Calculated properties

According to HSE06, SrGa12O19 (strontium hexagallate) in P63mc, No. 186 has an E_form of -2.03 eV atom⁻¹.